With SevenNet-0 (machine-learned potential), we obtain for PbGe$_{5}$ (space group Imm2, #44) a lowest q = 0 optical phonon frequency ν$_{opt}$ (minus sign if imaginary) of 35.90 1/cm.
With DFT-HSE06, we obtain for Zn$_{2}$Ag$_{2}$CaSrSi$_{4}$ (space group C222, #21) a lowest q = 0 optical phonon frequency ν$_{opt}$ (minus sign if imaginary) of 79.13 1/cm.
With PET-OMAD-S (machine-learned potential), we obtain for RuP$_{4}$ (space group P2$_{1}$/c, #14) (on the lattice of CdP4) a lowest q = 0 optical phonon frequency ν$_{opt}$ (minus sign if imaginary) of -102.7 1/cm.
Calculations on KB$_{2}$TaO$_{6}$ (space group R$\bar{3}$, #148) with DFT-r2SCAN yield a lowest q = 0 optical phonon frequency ν$_{opt}$ (minus sign if imaginary) of 117.1 1/cm, an orientationally averaged electronic relative permittivity ε$_{r}$,∞ of 3.171, a mean long-wavelength refractive index of 1.781 and a birefringence n$_{∥}$ − n$_{⊥}$ relative to the optic axis of -0.261.
With DFT-PBEsol, we obtain for tetragonal perovskite NbKO$_{3}$ a lowest q = 0 optical phonon frequency ν$_{opt}$ (minus sign if imaginary) of -112.7 1/cm, an orientationally averaged electronic relative permittivity ε$_{r}$,∞ of 5.755, a mean long-wavelength refractive index of 2.399 and a birefringence n$_{∥}$ − n$_{⊥}$ relative to the optic axis of -0.227. Experiment gives NbKO3 (Amm2) an electronic permittivity of 4.5 (single crystal, at 1060 nm, square of refractive index at 1.06 um) and a refractive index of 2.3. Experiment gives NbKO3 (orthorhombic, Amm2) a size of the birefringence of 0.1323 (single crystal, at 1064 nm).
With DFT-PBEsol, we obtain for SiO$_{2}$ (space group Cc, #9) a lowest q = 0 optical phonon frequency ν$_{opt}$ (minus sign if imaginary) of 40.70 1/cm.
With PET-OMAD-S (machine-learned potential), we obtain for Zr$_{3}$Mg$_{5}$ (space group I4/mmm, #139) a lowest q = 0 optical phonon frequency ν$_{opt}$ (minus sign if imaginary) of 103.7 1/cm.
With DFT-PBEsol, we obtain for Sn$_{4}$Ga$_{2}$Co$_{2}$SrBa (space group Amm2, #38) a lowest q = 0 optical phonon frequency ν$_{opt}$ (minus sign if imaginary) of 50.28 1/cm.
With r2SCAN+D3(BJ), we obtain for TiZrSe$_{4}$ (space group P2/m, #10) (-3% uniaxial strain along [010], other dimensions held) a lowest q = 0 optical phonon frequency ν$_{opt}$ (minus sign if imaginary) of -67.91 1/cm.
With DFT-r2SCAN, we obtain for W$_{5}$V$_{3}$ (space group Im$\bar{3}$m, #229) a lowest q = 0 optical phonon frequency ν$_{opt}$ (minus sign if imaginary) of 150.4 1/cm.
With DFT-r2SCAN, we obtain for FrOsF6 (space group R-3m) (+1% biaxial strain in the (10-10) plane) a lowest q = 0 optical phonon frequency ν$_{opt}$ (minus sign if imaginary) of -32.96 1/cm.
With r2SCAN+D3(BJ)-ATM, we obtain for CuKTe (space group Cmcm, #63) a lowest q = 0 optical phonon frequency ν$_{opt}$ (minus sign if imaginary) of 13.40 1/cm, an orientationally averaged electronic relative permittivity ε$_{r}$,∞ of 3.990 and a mean long-wavelength refractive index of 1.997.
Calculations on ReRbCl$_{6}$ (space group R$\bar{3}$, #148) with DFT-r2SCAN yield a lowest q = 0 optical phonon frequency ν$_{opt}$ (minus sign if imaginary) of 45.16 1/cm.
Calculations on BiCoSe (space group Pmn2$_{1}$, #31) with DFT-HSE06 yield a lowest q = 0 optical phonon frequency ν$_{opt}$ (minus sign if imaginary) of 88.79 1/cm.
Calculations on HgCu$_{2}$SiSTe$_{2}$Se (space group Cm, #8) with DFT-PBEsol yield a lowest q = 0 optical phonon frequency ν$_{opt}$ (minus sign if imaginary) of 23.65 1/cm.
Calculations on BiMgCaBr (space group R$\bar{3}$m, #166) with rVV10 yield a lowest q = 0 optical phonon frequency ν$_{opt}$ (minus sign if imaginary) of 42.98 1/cm.